Simulation summary

Formula & Space group & Method & Average volume per atom [Å³ per atom] \\
\hline
DyCuPb & F-43m & PBEsol+U & 22.8 \\